Simulation summary

1. barium disilicide (P6/mmm), Sr_Ba, 1/12 substitution: MACE-MPA-0 (machine-learned potential) substitution energy 0.04 eV
2. titanium nitride: GGA-PBE unit-cell edge length a 4.249 Å, density ρ 5.356 g/cm³, mean distance to the closest neighbouring atom 2.125 Å, average bond length from Ti to its 6 closest atoms 2.125 Å [experiment: a = 4.24 Å (cubic, 298 K), density = 5.4 g/cm³ (cubic (fcc))]
3. HfZrV2S8 (C2/m): GGA-PBE (remark: doubtful: it includes the strain energy of another functional's geometry) ΔE_f -1.21 eV per atom
4. θ-Al₂Cu (I4/mcm), (101)-oriented surface, d_slab = 5.7 Å: EAM (force field) surface energy per unit area 1.22 J/m^2